| compound | space group | system | functional | remark | result |
|---|---|---|---|---|---|
| added W atom in a-HfAl₂O₅ | - | charge q = +1, EF − E_VBM = Eg/2, mean of the per-cell minimum-energy sites | DFT (r2SCAN) | not checked against measurements; a learned potential made the glass; the glass settled further in some cells | solution energy relative to bulk W 4.25 eV; solution energy relative to an isolated W atom -3.68 eV |
| an extra Au atom in amorphous Ta40W35Si25 | - | relaxed from the largest voids, mean over sites | RPBE on r2SCAN geometries | not checked against measurements; a learned potential made the glass; the glass settled further at some sites | solution energy relative to bulk Au 1.22 eV |
| amorphous Al₂SiO₅ network | - | one Ne atom, lowest-energy solute site in one amorphous cell, centred 2.95 Å from the nearest atom of the solute-free host, minimum solute–host separation r(Ne–O) = 2.98 Å | r2SCAN on r2SCAN+rVV10 geometries | not checked against measurements; a learned potential made the glass; bonds of the glass change | insertion energy (from the gas phase, negative when bound) -0.05 eV |
| orthorhombic TiSi₂ | Cmcm | Ta-on-Si substitution, most stable of the symmetry-inequivalent sites, chemical-potential limits from the pure elements or the onset of spontaneous vacancies, other compounds neglected | optB86b-vdW on r2SCAN geometries | not checked against measurements | solution energy of Ta under Ti-rich conditions, relative to bulk Ta 0.37 eV; solution energy of Ta under Si-rich conditions, relative to bulk Ta 1.22 eV |
| added Ga atom in a-Y₂O₃ | - | charge state 0, ground-state site in each structural model, averaged over models | HSE06 on r2SCAN geometries | not checked against measurements; a learned potential made the glass; the glass settled further in some cells | solution energy relative to an isolated Ga atom -0.98 eV |
| hexagonal Ti₂AlC | P6₃/mmc | Zn at an interstitial site | optB86b-vdW on r2SCAN geometries | not checked against measurements | solution energy of Zn relative to bulk Zn 0.48 eV |
| hexagonal Ti₃SiC₂ | P6₃/mmc | Ga-on-Ti substitution, energetically preferred site among the inequivalent ones | PBEsol on r2SCAN geometries | not checked against measurements | solution energy of Ga relative to bulk Ga and bulk Ti 3.77 eV |
| cubic ZrN | Fm3̄m | Mg at an interstitial site | PBEsol on r2SCAN geometries | not checked against measurements | solution energy of Mg relative to bulk Mg 8.61 eV |
| ZrSi2 | Cmcm | interstitial V | optB86b-vdW on r2SCAN geometries | not checked against measurements | solution energy of V relative to bulk V 0.93 eV |
| WN | Pm-3m | interstitial Pt | RPBE on r2SCAN geometries | not checked against measurements; it pushes an atom of W off its site | solution energy of Pt relative to bulk Pt 3.99 eV |
| Ni3Si | Pm-3m | Zr on Si's site | optB86b-vdW on r2SCAN geometries | not checked against measurements | solution energy of Zr relative to bulk Zr and bulk Si 0.59 eV |
| tetragonal WSi₂ | I4/mmm | F at an interstitial site, energetically preferred site, F with 1 Si and 1 W neighbors, referenced to F₂ gas | DFT (r2SCAN) | not checked against measurements | heat of solution without zero-point correction 2.83 eV; E_sol (with ZPE) 2.87 eV |
| hexagonal TaSi₂ | P6₂22 | Hf-on-Ta substitution | RPBE on r2SCAN geometries | not checked against measurements | solution energy of Hf relative to bulk Hf and bulk Ta -0.06 eV |
| added Co atom in a-Zr₂Al₂O₇ | - | charge state 0, ground-state site in each structural model, averaged over models | DD-PBE0 on r2SCAN geometries | not checked against measurements; a learned potential made the glass; charge or spin leaves the guest in some cells | solution energy relative to an isolated Co atom -1.23 eV |
| extra Ag atom in amorphous SiOₓ with x = 1.5 | - | charge q = +1, EF − E_VBM = Eg/2, mean of the per-cell minimum-energy sites | DD-PBE0 on r2SCAN geometries | not checked against measurements; the glass is a bond-switching model | solution energy relative to an isolated Ag atom -0.25 eV |
| tetragonal Ta₄N₃ | I4/mmm | Os-on-Ta substitution, B1-derived structure with ordered vacancies, energetically preferred inequivalent site | optB86b-vdW on r2SCAN geometries | not checked against measurements | solution energy of Os relative to bulk Os and bulk Ta 3.05 eV |
| tantalum interstitial in hydrogenated silicon nitride glass (SiN:H), 20 at.% hydrogen | - | charge q = +4, EF − E_VBM = Eg/2, mean of the per-cell minimum-energy sites | r2SCAN+rVV10 on r2SCAN geometries | not checked against measurements; the glass is a bond-switching model; the guest binds to a flaw of the glass in some cells | solution energy relative to bulk Ta 6.24 eV; solution energy relative to an isolated Ta atom -2.07 eV |
| Ta4N5 | I4/m | Au on N's site, the lowest of the inequivalent sites | PBEsol on r2SCAN geometries | not checked against measurements | solution energy of Au relative to bulk Au and N₂ 5.10 eV |
| trigonal Ta₂N | P3̄1m | Sb-on-Ta substitution, element-rich limits at μi = μi(pure element) or where a vacancy formation energy reaches zero, other compounds neglected | optB86b-vdW on r2SCAN geometries | not checked against measurements | solution energy of Sb under Ta-rich conditions, relative to bulk Sb 4.34 eV; solution energy of Sb under N-rich conditions, relative to bulk Sb 2.79 eV |
| amorphous TiSi₂O₆ network | - | one CO molecule, lowest-energy solute site in one amorphous cell, centred 2.5 Å from the nearest atom of the solute-free host, minimum solute–host separation r(C–Ti) = 2.41 Å | r2SCAN+rVV10 | not checked against measurements; a learned potential made the glass; bonds of the glass change; counted from a lower form of the glass | insertion energy (from the gas phase, negative when bound) -0.46 eV; zero-point vibrational energy (ZPVE) correction to the solution energy 0.07 eV |
| cubic Mo₃Si | Pm3̄n | Na-on-Mo substitution | DFT (r2SCAN) | not checked against measurements | solution energy of Na relative to bulk Na and bulk Mo 3.36 eV |
| an extra Mo atom in amorphous Ge2As3Se5 | - | charge +2, Fermi level at mid-gap, mean over cells' lowest sites | PBEsol on r2SCAN geometries | not checked against measurements; a learned potential made the glass; the guest binds to a flaw of the glass in some cells | solution energy relative to bulk Mo 1.43 eV; solution energy relative to an isolated Mo atom -5.69 eV |
| NbN | P-6m2 | La on Nb's site, rich limits set by the pure elements or spontaneous vacancies, ignoring other compounds | RPBE on r2SCAN geometries | not checked against measurements | solution energy of La under Nb-rich conditions, relative to bulk La 3.72 eV; solution energy of La under N-rich conditions, relative to bulk La 1.81 eV |
| added P atom in a-Ta₅₀C₂₅N₂₅ | - | relaxed from the largest voids, site-averaged | RPBE on r2SCAN geometries | not checked against measurements; a learned potential made the glass; the glass settled further at some sites | solution energy relative to bulk P 0.42 eV |
| hexagonal NbB₂ | P6/mmm | Pd-on-B substitution | DFT (r2SCAN) | not checked against measurements; the ideal crystal is unstable in this method | solution energy of Pd relative to bulk Pd and bulk B 2.24 eV |
| cubic HfN | Fm3̄m | Br at an interstitial site, ground-state configuration, Br kicks out N and occupies its site, 4 N + 6 Hf neighbours, host N off lattice sites, Br supplied by HBr with H₂ evolved | RPBE on rescaled r2SCAN geometries | not checked against measurements; the small cell strains the interstitial, raising its energy | heat of solution without zero-point correction 10.41 eV; dissolution energy with r2SCAN zero-point correction 10.43 eV |
| orthorhombic TiSi | Pnma | Pd-on-Si substitution, element-rich limits at μi = μi(pure element) or where a vacancy formation energy reaches zero, other compounds neglected | optB86b-vdW on r2SCAN geometries | not checked against measurements | solution energy of Pd under Ti-rich conditions, relative to bulk Pd -0.40 eV; solution energy of Pd under Si-rich conditions, relative to bulk Pd 1.15 eV |
| one Ni interstitial in carbon-doped oxide (SiCOH) with a methyl-to-Si ratio of 1/3 | - | charge state 0, ground-state site in each structural model, averaged over models | r2SCAN+rVV10 on r2SCAN geometries | not checked against measurements; the glass is a bond-switching model | solution energy relative to bulk Ni 2.97 eV; solution energy relative to an isolated Ni atom -1.88 eV |
| added Be atom in a-Ni₆₀Nb₄₀ | - | relaxed from the largest voids, site-averaged | PBEsol on r2SCAN geometries | not checked against measurements; a learned potential made the glass | solution energy relative to bulk Be -0.33 eV |
| orthorhombic MoN | Pnma | S at an interstitial site, minimum-energy configuration, S_N plus kicked-out N, S coordination 6 Mo + 7 N, off-lattice host N, S₂(g) as the S reservoir | DFT (r2SCAN) | not checked against measurements; the defect's cell may have distorted, which slightly raises its energy; the small cell strains the interstitial, raising its energy | heat of solution without zero-point correction 3.44 eV; E_sol (with ZPE) 3.50 eV |
| hexagonal Pd₂Si | P6̄2m | Ta-on-Si substitution, energetically preferred site among the inequivalent ones | RPBE on r2SCAN geometries | not checked against measurements | solution energy of Ta relative to bulk Ta and bulk Si 1.66 eV |
| MoP | P-6m2 | Ga on Mo's site | RPBE on r2SCAN geometries | not checked against measurements | solution energy of Ga relative to bulk Ga and bulk Mo 3.38 eV |